Calculated properties

N_O defect near the interface between amorphous Al2O3 and the amorphous InGa3Zn2O8 beneath it (6.3 Å into the amorphous InGa3Zn2O8 from interface 1) was studied in DFT-r2SCAN (remark: one site in one model; a metastable level in HSE06; the glass itself may hold the carrier; the same calculation in HSE06 missed its lab check), where its Et − Ev (+1/0), a-InGa3Zn2O8 equals 1.13 eV and its Et − Ev (0/-1), a-InGa3Zn2O8 equals 1.31 eV.

Within DFT-r2SCAN, interstitial F near the a-HfO2/a-InGa3Zn2O8 interface (5.4 Å into the amorphous InGa3Zn2O8 from interface 1, bonded to 1 Ga at charge +1, bonded to 2 Zn at charge -1) (remark: one site in one model; the glass itself may hold the carrier; includes a wider rearrangement of the stack; involves a charge at which the stack's own anions bond to each other; the defect moves or rebonds away from this site; the same calculation in HSE06 missed its lab check) is found to have an Et − Ev (+1/-1), a-InGa3Zn2O8 of 0.72 eV.